Simulation summary

formula & space group & case & functional & remark & enthalpy of formation [eV atom⁻¹] \\
\hline
TaNbPd6 & P-6m2 & - & LAK & - & -0.30 \\
monoclinic Pd$_{5}$Te & No. 12 & - & PBEsol & - & -0.22 \\
Na2LiCoH6 & P-3m1 & - & MACE-MPA-0 (machine-learned potential) & - & -0.33 \\
tetragonal ZrTi$_{2}$Mn & No. 123 & - & PBEsol & - & -0.13 \\
trigonal Pt$_{7}$Au$_{2}$ & No. 162 & - & HSE06 & doubtful: it includes the strain energy of another functional's geometry & 0.04 \\
orthorhombic Zr$_{3}$GaN & No. 63 & - & HSE06 & doubtful: it includes the strain energy of another functional's geometry & -1.17 \\
hexagonal AlGa$_{7}$B$_{16}$ & No. 191 & - & PET-OMAD-S (machine-learned potential) & - & 0.34 \\
monoclinic Ca$_{6}$SeTe$_{5}$ & No. 12 & - & HSE06 & - & -1.89 \\
SrPtZn & P-6m2 & - & MACE-MPA-0 (machine-learned potential) & - & -0.71 \\
tetragonal Mg$_{3}$RhAg$_{2}$ & No. 123 & - & r2SCAN+SOC & - & -0.32 \\
tetragonal Pb$_{4}$CdS$_{5}$ & No. 87 & - & PET-OMat-S (machine-learned potential) & - & -0.53 \\
SrPb4SeS4 & Imm2 & - & PBEsol & - & -0.88 \\
tetragonal LaNiSiN & No. 129 & - & optB86b-vdW & doubtful: it includes the strain energy of another functional's geometry & -1.20 \\
orthorhombic Mg$_{5}$Zr$_{2}$Ta$_{2}$ & No. 71 & - & SG4 & - & 0.13 \\
HfTiS2Se2 & Pm & sheet, 1 layer & PET-OMAD-S (machine-learned potential) & doubtful: it includes the strain energy of another functional's geometry & -1.32 \\
trigonal WAlN$_{2}$ & No. 156 & - & HSE06 & doubtful: it includes the strain energy of another functional's geometry & -0.68 \\
ZrTiV4Ge4 & P4/m & - & PET-OMat-S (machine-learned potential) & - & -0.37 \\
InGa4AsSb4 & Cm & - & r²SCAN & - & -0.25 \\
UReB4 & Cmmm & - & r²SCAN & - & -0.55 \\
Sc4ZrRu5 & P4/mmm & - & MACE-MPA-0 (machine-learned potential) & - & -0.58 \\
In3Ga2AsSb4 & Imm2 & - & r²SCAN & - & -0.25 \\
tetragonal FePd$_{4}$ & No. 87 & - & PBEsol & - & -0.06 \\
hexagonal BaAgP & No. 194 & - & PBEsol & - & -0.78 \\
Sc5In4Ga & P4/mmm & - & LDA & doubtful: it includes the strain energy of another functional's geometry & -0.55 \\